DFT results

TaWAs2 [Pmm2] (-3.6% biaxial strain in the (100) plane) was studied in r²SCAN, where its lattice constant a equals 3.501 Å, its lattice constant b equals 3.267 Å, its lattice constant c equals 5.640 Å, its density equals 13.25 g/cm³, its mean distance to the nearest neighbour equals 2.531 Å and its shortest distance from W to its first shell of neighbours equals 2.518 Å.
Sr3Co6Ge4P2 [#71] was studied in GGA-PBE, where its lattice constant a equals 3.967 Å, its lattice constant b equals 10.91 Å and its lattice constant c equals 11.99 Å.
RbAuC2N2 [#148] ((0001) biaxial strain, ε = -0.8%) was studied in GGA-PBE, where its lattice constant a equals 7.953 Å, its lattice constant c equals 26.61 Å, its density equals 3.429 g/cm³, its mean distance to the nearest neighbour equals 1.621 Å, its shortest distance from Rb to its first shell of neighbours equals 3.044 Å and its longest distance from Rb to its first shell of neighbours equals 3.107 Å.
HfNb2N3 [#164] was studied in r²SCAN, where its lattice constant a equals 3.139 Å, its lattice constant c equals 7.726 Å, its density equals 10.24 g/cm³, its mean distance to the nearest neighbour equals 2.214 Å, its shortest distance from Nb to its first shell of neighbours equals 2.214 Å and its longest distance from Nb to its first shell of neighbours equals 2.242 Å.
Within LDA, CoCuIn [#156] ((0001) biaxial strain, ε = +1%) is found to have a lattice constant a of 4.235 Å, a lattice constant c of 5.171 Å, a density of 9.810 g/cm³, a mean distance to the nearest neighbour of 2.526 Å, a shortest distance from Co to its first shell of neighbours of 2.539 Å and a longest distance from Co to its first shell of neighbours of 3.014 Å.
NbMoS4 [#164] ((0001) biaxial strain, ε = -0.8%) was studied in r²SCAN+D3(BJ), where its lattice constant a equals 3.224 Å, its lattice constant c equals 24.49 Å, its density equals 4.779 g/cm³, its mean distance to the nearest neighbour equals 2.429 Å, its shortest distance from S to its first shell of neighbours equals 2.412 Å and its longest distance from S to its first shell of neighbours equals 2.447 Å.
KHgCl3 [#221] was studied in r²SCAN, where its lattice constant a equals 5.275 Å, its density equals 3.914 g/cm³, its mean distance to the nearest neighbour equals 2.856 Å, its shortest distance from Cl to its first shell of neighbours equals 2.638 Å and its longest distance from Cl to its first shell of neighbours equals 2.638 Å.
Within GGA-PBEsol, Ga3Al3P5As [#156] is found to have a lattice constant a of 3.870 Å, a lattice constant c of 19.13 Å, a density of 3.479 g/cm³, a mean distance to the nearest neighbour of 2.371 Å, a shortest distance from Al to its first shell of neighbours of 2.368 Å and a longest distance from Al to its first shell of neighbours of 2.408 Å.
Within GGA-PBEsol, MnBi [P63/mmc] (at 1.5 GPa) is found to have a lattice constant a of 4.186 Å, a lattice constant c of 5.587 Å, a density of 10.34 g/cm³, a mean distance to the nearest neighbour of 2.792 Å, a shortest distance from Bi to its first shell of neighbours of 2.792 Å and a longest distance from Bi to its first shell of neighbours of 2.792 Å. In experiments on MnBi (NiAs type, P63/mmc) at ambient pressure, a = 4.31 Å and the density is 9040 kg/m³.
Within GGA-PBE, Zr3Ge3N8 [#146] is found to have a lattice constant a of 10.07 Å, a lattice constant c of 6.580 Å, a density of 5.198 g/cm³ and a mean distance to the nearest neighbour of 1.913 Å.
Mn6GaSn [#187] (NM calculation) was studied in GGA-PBEsol, where its lattice constant a equals 5.220 Å, its lattice constant c equals 4.073 Å, its density equals 8.950 g/cm³ and its mean distance to the nearest neighbour equals 2.449 Å.
ordered Hg0.25Zn0.75Se0.5Te0.5 [#25] was studied in GGA-PBEsol, where its lattice constant a equals 4.211 Å, its lattice constant b equals 4.231 Å, its lattice constant c equals 11.97 Å, its density equals 6.306 g/cm³, its mean distance to the nearest neighbour equals 2.538 Å and its shortest distance from Zn to its first shell of neighbours equals 2.478 Å.
Within PBE+U, V3Sn2O9 [#9] is found to have a lattice constant a of 7.953 Å, a lattice constant b of 16.77 Å, a lattice constant c of 7.182 Å and a β of the conventional cell of 120.4 °.
Within r²SCAN, Ta3TiC4 [#65] is found to have a lattice constant a of 6.273 Å, a lattice constant b of 8.880 Å, a lattice constant c of 3.138 Å, a density of 12.14 g/cm³ and a mean distance to the nearest neighbour of 2.213 Å.
ordered Sr0.5Ca0.5Hf0.5Zr0.5O3 [#216] was studied in r²SCAN, where its lattice constant a equals 8.221 Å, its density equals 5.899 g/cm³ and its mean distance to the nearest neighbour equals 2.219 Å.
IrPd2NiGe2 [P-4m2] (-0.8% uniaxial strain along [001]) was studied in GGA-PBE, where its lattice constant a equals 3.740 Å, its lattice constant c equals 6.378 Å, its density equals 11.34 g/cm³, its mean distance to the nearest neighbour equals 2.444 Å, its shortest distance from Ge to its first shell of neighbours equals 2.441 Å and its longest distance from Ge to its first shell of neighbours equals 2.755 Å.